Computed values

DFT-r2SCAN run on AlTa4C3 MAX phase, O substituting for C (site 2 of 2), 16.7% O-doped (remark: doubtful: the cells may differ in a second way, such as a distortion that only some of them made, so their differences needn't come from the stated change) finished: mean distance between the dopant and its 6 nearest neighbours = 2.332 angstrom, change in cell volume per atom = -0.249 %
DFT-HSE06 run on Bi2KSbO6 (space group R3, No. 146), P substituting for Sb, 1 out of 4 finished: mean distance between the dopant and its 6 nearest neighbours = 1.751 angstrom
DFT-r2SCAN run on triclinic TaBiO4, La substituting for Ta (site 1 of 2), 1 out of 4 finished: mean distance between the dopant and its 6 nearest neighbours = 2.446 angstrom, change in cell volume per atom = 2.143 %
DFT-r2SCAN run on Pb5SSe2Te2 (space group Cm, No. 8), Na substituting for Pb (next to 2 S, 1 Se and 3 Te), 1 out of 15 (remark: doubtful: the cells may differ in a second way, such as a distortion that only some of them made, so their differences needn't come from the stated change) finished: mean distance between the dopant and its 6 nearest neighbours = 3.142 angstrom, change in cell volume per atom = -2.577 %
DFT-r2SCAN run on NaMgIrH6 (space group F-43m), Sn substituting for Ir, 1 in 4 finished: mean distance between the dopant and its 6 nearest neighbours = 1.900 angstrom, change in cell volume per atom = 9.326 %
DFT-r2SCAN run on SrRu2O6 (space group P-31m), In substituting for Ru, 16.7% In finished: mean distance between the dopant and its 6 nearest neighbours = 2.155 angstrom
DFT-r2SCAN run on InScYN3 (space group P2/m, No. 10), P substituting for N (next to 3 In, 1 Sc and 2 Y), 1 out of 12 finished: mean distance between the dopant and its 6 nearest neighbours = 2.579 angstrom, change in cell volume per atom = 14.07 %
DFT-PBEsol run on InSb-IV (space group Cmcm), P substituting for Sb (6-fold site), 1 in 12 (remark: doubtful: the cell, or its vacuum, may be too small for this result) finished: mean distance between the dopant and its 6 nearest neighbours = 2.902 angstrom
DFT-r2SCAN run on NaSe2 (space group I-42d), Mg substituting for Na (site 1 of 2), 1 in 16 (remark: doubtful: the k-mesh, or the interpolation on it, may be too coarse) finished: mean distance between the dopant and its 6 nearest neighbours = 2.752 angstrom
DFT-r2SCAN run on CdSe (space group Fm-3m, No. 225), Na substituting for Cd, 1 out of 16 (remark: doubtful: a label or description may not fit the structure that was computed) finished: mean distance between the dopant and its 6 nearest neighbours = 2.948 angstrom
DFT-r2SCAN run on Sn2Pb2SeTe3 (space group C2/m, No. 12), Cl substituting for Te (next to 4 Pb and 2 Sn), 16.7% Cl-doped (remark: doubtful: the k-mesh, or the interpolation on it, may be too coarse) finished: mean distance between the dopant and its 6 nearest neighbours = 3.208 angstrom
DFT-HSE06 run on MoBa3O6 (space group P21/c, No. 14), Rb substituting for Ba (6-fold site), 1 out of 12 finished: mean distance between the dopant and its 6 nearest neighbours = 2.879 angstrom, change in cell volume per atom = -0.561 %
DFT-r2SCAN run on tetragonal perovskite NbKO3, Cr substituting for Nb, 16.7% Cr-doped finished: mean distance between the dopant and its 6 nearest neighbours = 1.958 angstrom
DFT-r2SCAN run on AlWO4 (space group C2/m, No. 12), Ti substituting for Al, 1 out of 8 (remark: doubtful: a missing or small moment may come from starting with too little spin, or none) finished: mean distance between the dopant and its 6 nearest neighbours = 1.967 angstrom
r2SCAN+D3(BJ) run on In2Sb2S3Te3 (space group R3m, No. 160), Zn substituting for In (next to 6 S), 25% Zn-doped finished: mean distance between the dopant and its 6 nearest neighbours = 2.927 angstrom, change in cell volume per atom = -1.635 %
DFT-r2SCAN run on trigonal BaSi2, Ta substituting for Ba, 16.7% Ta-doped finished: mean distance between the dopant and its 6 nearest neighbours = 2.749 angstrom, change in cell volume per atom = -1.457 %